{"formula": "a-InGaZnO4 at a low density of 5.24 g/cm³", "case": "O atom (bonded to 2 In and 1 Ga; 2.52 Å from the defect) at an O vacancy (charge 0; the missing O was bonded to 1 In and 2 Zn; nearest metals In at 1.7 Å, Zn at 1.7 Å, Zn at 2.9 Å, Ga at 3.1 Å and Ga at 3.3 Å)", "xc": "r²SCAN", "remark": "such values missed their lab check; a learned potential made the glass", "quadrupole coupling C_Q of ¹⁷O [MHz]": 4.58, "field-gradient asymmetry η": 0.67}